When interstitial O in TiN (Fm-3m) (most stable site, O next to 4 Ti and 4 N, O taken from O2 gas) is calculated with RPBE on rescaled r2SCAN geometries (remark: not checked against measurements), the solution energy E_sol excluding zero-point energy is 2.35 eV and the heat of solution with the ZPE correction calculated in r2SCAN is 2.43 eV. We ran ωB97M-V//ωB97X-D3(BJ) on the gas-phase dissociation AlMe3(OH2)⁺ → AlMe3⁺ + H2O (remark: not checked against measurements) and found that its ΔE of dissociation at 0 K is 1.50 eV. When an O atom (bonded to 1 In, 1 Ga and 1 Zn at 1.86 to 2.22 Å) in amorphous In-Ga-Zn oxide (In:Ga:Zn = 2:1:3) (defect-free, quenched sample 2) is calculated with r2SCAN with semicore states (remark: such values missed their lab check; a learned potential made the glass), the ¹⁷O QCC (C_Q) is 4.42 MHz. When one Re atom on free-standing nanoporous graphene with a pore made by removing one carbon hexagon, its 6 rim atoms replaced by N (as-landed position, N_sheet = 66 with PBC) is calculated with r2SCAN+rVV10, the Φ (atom side) is 4.11 eV. When an In atom (neighbours O at 2.02, 2.10, 2.13, 2.14 and 2.40 Å; nearest metal Zn at 2.90 Å; 2.48 Å from the defect) at an O vacancy (charge +1; the missing O was bonded to 2 In and 1 Zn; nearest metals Zn at 1.9 Å, In at 2.2 Å, In at 2.5 Å, Zn at 2.8 Å and Zn at 3.1 Å) in a-InGaZnO4 obtained at a quenching rate of 270 K ps⁻¹ is calculated with HSE06 on r2SCAN geometries (remark: not checked against measurements; a learned potential made the glass; this method's Ga and In couplings were 30 to 70% too small in two measured radicals; the isotropic part lacks core polarization; this form is never the stable one in HSE06), the ¹¹⁵In isotropic hyperfine coupling constant is 45.7 MHz, the ¹¹⁵In hyperfine coupling tensor principal component (smallest in magnitude) is 44.0 MHz, the principal value of A(¹¹⁵In) with the second-largest magnitude is 44.8 MHz and the ¹¹⁵In A-tensor principal value (largest by absolute value) is 48.3 MHz. We ran r2SCAN+rVV10//rev-vdW-DF2 on CH3N(C)CH2CH2N(CH)CH3(a) → CH3N(C)CH2CH2N(C)CH3(a) + H(a) on CoAl(110)-Al/Co (remark: not checked against measurements; the slab's lower magnetic state isn't used) and found that its ΔE of reaction with adsorbates at infinite separation is -1.06 eV. We ran optB88-vdW//rev-vdW-DF2 on CNCNC* dissociation into CNC* and CN* on Ni(111) (remark: not checked against measurements) and found that its ΔE of reaction with adsorbates at infinite separation is -0.12 eV. When the band of the bend of OH bonded to two Hf (the higher in wavenumber of 2 such; 3 modes per cell) on hydroxylated monoclinic HfO2(-111), with 2.3 terminal OH and 2.3 bridging OH per nm² (1.3 nm² cell) is calculated with r2SCAN+rVV10 (remark: not checked against measurements), the infrared intensity per cell for polarization perpendicular to the surface is 1.8 km/mol. When the dissociation of an isolated MoF2Cl3 molecule into MoFCl3 and F⁻ upon capture of a free electron is calculated with ωB97M-V//ωB97X-D3(BJ) (remark: not checked against measurements), the thermochemical threshold Eth(0 K) is 0.08 eV. We ran RPBE ΔSCF on r2SCAN+rVV10 geometries on a surface Mo atom (bonded to 2 O and 10 Mo, and to F of the adsorbate; 1.2 Å below the adsorbate-free surface's top heavy atom; one of 2 alike) beside reacted MoF6 (split into F4Mo (on Mo and O) and 2 × F (on Mo)) on Mo(110), with half a layer of O in threefold hollows (2×1) (coverage 0.89 per nm²) (remark: its lab check passed, but had no case like this; other products may be lower) and found that its EB(Mo 3d5/2) (EF = 0, calibrated to one experimental line) is 228.34 eV and its molybdenum 3d5/2 core-electron binding energy shift (ΔCEBE) from the same level in the substrate is 0.44 eV. We ran r2SCAN+rVV10 on La-doped t-HfO2 (P42/nmc) with 6.25% cation substitution, 1.56% charge-compensating and 3.12% uncompensated O vacancies per O site (σ = 0, single SQS configuration, Hf30La2O61) (remark: the tetragonal cell is distorted, and is tetragonal only on average) and found that its effective coordination of La atoms is 7.7, its average bond length lav of La is 2.439 angstrom, its effective coordination of Hf atoms is 6.4, its average bond length lav of Hf is 2.133 angstrom, its effective coordination of O atoms is 3.4 and its average bond length lav of O is 2.143 angstrom. We ran r2SCAN ΔSCF on r2SCAN+rVV10 geometries on a C atom (bonded to H, 2 C and Mg; one of 5 alike) of intact adsorbed MgCp2 on bare NiSi(010), in the setting Pnma, whose b is the shortest axis (coverage 0.89 per nm²) (remark: its lab check passed, but had no case like this; the thin slab distorts; the surface is metastable, as it has a lower form; partly dissociated, with a bond stretched by over 18%; at best metastable, as a reacted form is lower; a charge-transfer final state, so the main line may lie higher) and found that its EB(C 1s) (EF = 0, calibrated to one experimental line) is 284.36 eV. When Pb on Si's site in β-Si3N4 (P63/m) (in its lowest form at each charge) is calculated with DD-r2SCAN (remark: not checked against measurements), the lowest of the three principal elastic dipole components, charge -2, Fermi level pinned to the VBM (positive = lattice dilation) is 9.7 eV, the intermediate principal value of the force dipole tensor (elastic dipole, positive for dilation of the crystal) in the -2 charge state, EF at the valence band top is 11.6 eV and the largest principal elastic dipole component, q = -2, Fermi level referenced to and set at the VBM (positive sign for lattice dilation) is 36.8 eV. We ran HSE06-D3//r2SCAN+rVV10 on acetylacetone (enol) adsorbed on hydroxylated anatase TiO2(001), with 4.7 terminal OH per nm² (adsorbed without dissociation, 0.78/nm²) (remark: not checked against measurements; the real surface's reconstruction is left out) and found that its ΔE_ads (negative means binding) is -1.03 eV. When Al(CH3)3 adsorbed on Al/Sc-terminated Al3Sc(111) precovered with 8.6 Cl per nm² (1.16 nm² cell) is calculated with rev-vdW-DF2, the length of the longest Al-C bond within the adsorbed species is 1.98 angstrom. We ran scalar-relativistic r2SCAN on a two-atom system of uncharged La and Ir in free space (best candidate found for the electronic ground state) and found that its highest occupied molecular orbital (HOMO) energy at r = 0.4 Å is -4.22 eV, its highest occupied molecular orbital (HOMO) energy at r = 0.45 Å is -4.29 eV, its highest occupied molecular orbital (HOMO) energy at r = 0.5 Å is -3.51 eV, its highest occupied molecular orbital (HOMO) energy at r = 0.6 Å is -4.20 eV, its highest occupied molecular orbital (HOMO) energy at r = 0.7 Å is -3.48 eV and its highest occupied molecular orbital (HOMO) energy at r = 0.8 Å is -2.13 eV. When the dissociation of an isolated CH2FCF3 molecule into CF3CHF and H⁻ upon capture of a free electron (parent molecule: 1,1,1,2-tetrafluoroethane) is calculated with PBE0-D3(BJ)//ωB97X-D3(BJ) (remark: not checked against measurements), the thermochemical threshold Eth(0 K) is 3.55 eV. When interstitial H in amorphous In2O3 (180-atom sample no. 3) is calculated with DD-PBE0 + transition-state theory with r2SCAN prefactors (remark: a learned potential made the glass; the activation energy is too high, to judge by measurements), the activation energy of the defect diffusion coefficient, charge +1, 100–400 °C is 1.26 eV and the base-10 logarithm of the diffusivity prefactor D0 in cm²/s in the +1 charge state, 100–400 °C is -1.6. We ran RPA@PBEsol//r2SCAN+rVV10 on the reaction Cl(surface) + HF(g) → F(surface) + HCl(g) on (2×1)-reconstructed Si(100) with one Cl on every dimer atom after Cl→F exchange of 6.8 per nm² (in-plane supercell area: 1.18 nm2) (remark: r2SCAN+rVV10 missed its lab check on metals) and found that its cumulative average reaction energy up to this coverage, starting from zero is -0.15 eV. When the gas-phase reaction [BH2Et]2 → 2 BH2Et is calculated with ωB97M-V//PBE0-D3(BJ) (remark: not checked against measurements), the 298 K dissociation enthalpy is 130.3 kJ mol⁻¹, the ΔGr at 298 K and 1 bar is 71 kJ mol⁻¹, the ΔGr at 500 K and 1 bar is 30 kJ mol⁻¹ and the ΔGr at 700 K and 1 bar is -12 kJ mol⁻¹. We ran CCSD(T)//ωB97X-D3(BJ) on the gas-phase dissociative electron attachment e⁻ + AlMe2(SiCl3) → AlMe(SiCl3) + CH3⁻ (remark: not checked against measurements) and found that its thermochemical threshold Eth(0 K) is 3.43 eV. When 3C-SiC (space group F-43m) doped with 3.0×10²¹ cm⁻³ Te occupying 6.25% of the Si sites (neutral dopants in a periodic supercell, undoped r2SCAN lattice parameters, without SOC) is calculated with TASK on r2SCAN geometries (remark: not checked against measurements), the theoretical undoped host band gap is 1.990 eV. When the gas-phase reaction SiH2(NHtBu)2 → SiH(NHtBu) + tBuNH2 is calculated with PBE0-D3(BJ) (remark: not checked against measurements), the one-step activation enthalpy at 298 K is 277.5 kJ mol⁻¹ and the single-step entropy of activation, ΔS‡, at 298 K and 1 bar is 4 J/(mol K). When a Mg interstitial defect in alpha-As2Te3 (C2/m, #12) is calculated with DD-RSH-CAM (remark: the guest may have taken a host atom's site), the nearest-neighbour distance dNN of Mg (neighbour: As), charge 0 is 2.59 angstrom. When a surface O atom (bonded to 2 Si; 2.8 Å below the adsorbate-free surface's top heavy atom) beside reacted hexafluorobutadiene (split into C5H3F5 (with CH3 from the slab, with no bond to the surface) and F (on Si)) on amorphous SiO2 bearing 4.1 silicon-bound CH3 groups per square nanometer (areal coverage of 0.69 per square nanometer) is calculated with r2SCAN+rVV10 (remark: one small patch, and a learned potential made the glass; other products may be lower), the min. O-Si bond distance is 1.61 angstrom and the longest O–Si bond length is 1.62 angstrom. When polar orthorhombic (Pca21) ZrO2 with uncompensated vacancies on 4.69% of the O sites (stress-free, Zr32O61 cell) is calculated with DFT-HSE06 (remark: not checked against measurements), the theoretical band gap Eg (counting any defect levels) is 2.14 eV. When an N atom (in N2; bonded to N) of reacted N2O (split into N2 (on Ta) and O (on Ta)) on distorted cubic TaN(100) without adsorbates (areal coverage of 0.65 per square nanometer) is calculated with PBEsol ΔSCF on r2SCAN+rVV10 geometries (remark: not checked against measurements; the thin slab distorts; the surface is metastable, as it has a lower form; the slab is probably too thin, so it may be 0.4 eV off; other products may be lower), the core-level N 1s binding-energy shift (relative to N bonded to N and O in gaseous N2O, after adding the adsorbate-free surface's work function) is -9.74 eV. When nitrogen substituting for oxygen in amorphous indium gallium zinc oxide (In:Ga:Zn = 2:1:1) (parent site O, CN = 3: Ga 1.87 Å, In 2.10 Å, In 2.25 Å, Fermi level: CBM, references: ½N2, ½O2) is calculated with HSE06 (relaxed in HSE06) (remark: a learned potential made the glass; not checked against measurements, and a related check on crystals missed; one site in one model), the E_form, charge state +1 is 5.01 eV, the E_form, charge state 0 is 4.50 eV and the E_form, charge state -1 is 3.78 eV. When a Ga atom (with a share of the trapped electrons; neighbours O at 1.95, 1.97, 1.99 and 2.17 Å; nearest metal Ga at 2.48 Å; 2.61 Å from the defect) at interstitial H (charge -1; as a hydroxyl; nearest metals Ga at 2.3 Å, Zn at 2.4 Å, Ga at 2.5 Å, Ga at 2.6 Å and Ga at 2.7 Å) in non-crystalline Ga-Zn oxide of metal composition Ga:Zn = 5:1 is calculated with HSE06 ΔSCF on r2SCAN geometries (remark: not checked against measurements; a learned potential made the glass; metals trap two of the electrons, and in HSE06 such forms are almost never as stable as charge +1; includes a lasting rearrangement of the glass; without the cell's charged background, about 0.2 eV higher per unit of positive charge), the Ga 2p core-level shift (CLS) from the mean Ga binding energy in the pristine film is 0.05 eV. We ran HSEsol on Ag on Ga's site in wurtzite GaN (P63mc) (in its lowest form at each charge) (remark: not checked against measurements) and found that its E(−/0) - E_VBM is 1.27 eV, its dε(0/-1)/dP, referenced to the VBM is 4 meV/GPa and its ∂(E_CBM − ε(0/-1))/∂P is 32 meV/GPa. We ran r2SCAN+rVV10 on strontium- and germanium-codoped wurtzite AlN, with 8.33% and 8.33% of cation sites occupied, respectively (σ = 0, monodomain, single SQS configuration, Al40Sr4Ge4N48) and found that its clamped-ion e33 is -0.47 C/m², its internal-strain contribution to the piezoelectric constant e33 is 1.79 C/m² and its clamped-ion elastic constant C33 is 434 GPa. When the reaction Ir(acac)(CO)2* → Ir(acac)(CO)* + CO* on Ir(111) precovered with 5.0 O per nm² (1.61 nm² cell, acac: acetylacetonate) is calculated with r2SCAN+rVV10//rev-vdW-DF2 (remark: the same calculation in rev-vdW-DF2 missed its lab check on clean surfaces' barriers), the activation barrier relative to the adsorbed reactant is 0.59 eV, the apparent activation energy relative to the gas-phase reactant is -2.53 eV and the ΔETS relative to the clean surface (gas-phase reference for both) is 0.69 eV.